Simulation summary

r²SCAN run on a-InGaZnO4 obtained at a quenching rate of 270 K ps⁻¹, O atom (neighbours Zn at 1.96 Å (which has 4 O), Zn at 1.99 Å (5 O), In at 2.08 Å (4 O), Zn at 2.16 Å (4 O); 3.14 Å from the defect) at an O vacancy holding one H (charge +1; as H on metal; the missing O was bonded to 2 In and 1 Ga; nearest metals Ga at 1.5 Å, In at 2.2 Å, In at 2.7 Å, Ga at 3.5 Å and Ga at 3.6 Å) (remark: not checked against measurements; a learned potential made the glass; without the cell's charged background, about 0.2 eV higher per unit of positive charge; with the core hole its sign may differ) finished: initial-state O 1s binding-energy shift (relative to its element's mean in the defect-free film) = -0.09 eV, initial-state O 1s binding-energy shift (relative to the same atom without the defect) = 0.70 eV